Calculated properties

Calculations on Pr3SbTe2 (Immm) with GGA-PBEsol yield a formation enthalpy of -1.4 eV atom⁻¹.
With r2SCAN meta-GGA, we obtain for the (001) surface of ZrTiCo (Pnma) (no spin) a surface energy of 2.0 J m⁻².
With r2SCAN+rVV10, we obtain for TaSb3O7 (P1) a volume per atom of 15 Å³ per atom.
Calculations on hexagonal GeSb4Te7(0001) with r2SCAN+D4 yield a surface energy of 0.1 J m⁻².
With GGA-PBEsol, we obtain for epsilon-FeSi a crystallographic density Dx of 6.53 g/cm^3 and a decomposition energy ΔEd (compound minus competing phases) of -91 meV/atom. Measurements on FeSi (P213) find a density of 6.1 g/cm³.
Calculations on MgTiN2 (R-3m) with HSEsol yield a net spin moment of 0.0 Bohr magnetons per atom.
Calculations on Tb2Co3Ge5 (Ibam) with GGA-PBEsol yield a crystallographic density Dx of 9.05 g/cm^3, a decomposition energy ΔEd (compound minus competing phases) of -19 meV/atom and a total density of states (TDOS) at EF of 0.56 per eV per atom.
Calculations on NiHf2N2 (I4/mmm) with r2SCAN meta-GGA yield a formation enthalpy of -1.6 eV atom⁻¹.
With r2SCANh, we obtain for Sc3GaO6 (R-3) a formation enthalpy of -3.4 eV atom⁻¹.
Calculations on Li3GaSiO5 (Pna21) with HSE06 hybrid DFT yield a net spin moment of 0.0 Bohr magnetons per atom.
Calculations on CaCu3Fe2Sb2O12 (Pn-3) with r2SCAN+U yield a theoretical VBM–CBM gap of 2.2 eV.
With DD-r2SCANH with spin-orbit coupling, we obtain for CaHg2Se2S (Cmc21) a theoretical VBM–CBM gap of 1.7 eV.
Calculations on Pb2Y2O7 (Fd-3m) with HSE06 hybrid DFT yield a theoretical direct gap Eg^dir of 2.32 eV.
With r2SCAN+rVV10, we obtain for NdCdAsO (P4/nmm) an a-axis lattice thermal conductivity at 300 K (r2SCAN, phonon BTE) of 4.80 W/(m K), a phonon thermal conductivity along b at 300 K from r²SCAN Boltzmann transport calculations of 4.80 W/(m K), a lattice contribution to the c-axis thermal conductivity at 300 K from Boltzmann transport theory at the r2SCAN level of 2.38 W/(m K), a r2SCAN BTE mean free path Λ50 at 50% thermal conductivity accumulation at 300 K of 15.7 nm, a r2SCAN-BTE orientationally averaged lattice thermal conductivity at 300 K in the isotopically pure limit of 4.03 W/(m K) and a proportion of heat-carrying phonon scattering due to four-phonon interactions in an r2SCAN BTE calculation at 300 K of 7.5 %.
With r2SCAN meta-GGA, we obtain for Y2Ni2Se(01-15) (R-3m) a work function φ of 3.4 eV.
With r2SCAN+rVV10, without spin-orbit coupling, over all directions, we obtain for trigonal ZrMo2O8 (P-31c) an average electron effective mass of 1.02 m₀.
With r2SCAN meta-GGA, we obtain for Dy5AuTl4(001) (P4/mmm) a surface energy of 1.1 J m⁻².
With r2SCAN meta-GGA, we obtain for ordered CaZr0.5Ti0.5SiO5 (P-1) a volume per atom of 12 Å³ per atom.
Calculations on Ba3Au2Sn3 (Cmcm) with GGA-PBEsol yield a bulk modulus K of 45 GPa.
Calculations on Ti4CN3 (R-3m) with r2SCAN+DMFT at 600 K with no U on the anions yield a DMFT optical spectral weight below 0.5 eV relative to band theory of 91 %, a T_vis of a 10 nm metal film from DMFT of 62 %, a DMFT solar absorptance of a flat surface of 38.5 %, a DMFT-calculated linear absorption coefficient for 5000 nm light of 57.8 per μm, a DMFT reflectance at 5000 nm of 95 % and an Eg from paramagnetic DMFT optics of 0.0 eV.
With the Boltzmann equation for a metal (on r2SCAN's electron-phonon coupling, with PBEsol's spin-orbit correction), we obtain for CaPtZn2 (Cmcm) (spin-orbit: if heavy) a r2SCAN electron-phonon resistivity at 300 K, SOC-corrected where applicable of 39.60 μΩ-cm, a phonon-limited resistivity at 300 K along the most conductive direction (r2SCAN, with any spin-orbit correction) of 27.47 μΩ-cm, a resistivity along the most resistive direction divided by that along the least resistive (r²SCAN, any spin-orbit correction included) of 3.28, an electronic mean free path ℓ at T = 300 K from r²SCAN, with any spin–orbit coupling correction included of 4.8 nm, an electron momentum relaxation time at 300 K (Drude model) of 6.63 fs and a r2SCAN resistivity of a square wire of width 8 nm at 300 K, including any spin-orbit correction of 39.7 μΩ-cm.
Calculations on BaZnIn (Pnma) (spin-orbit: if heavy) with r2SCAN with the coupling to phonons yield a Sommerfeld constant from r2SCAN with any spin-orbit coupling correction included of 9.81 mJ/(mol K²).
With r2SCAN meta-GGA, we obtain for the (001) surface of ReAlGe (I4mm) (remark: may be polar) a surface energy of 2.1 J m⁻².
Calculations on BeSnAsP (Cc) with r2SCAN meta-GGA yield a formation enthalpy of -0.3 eV atom⁻¹.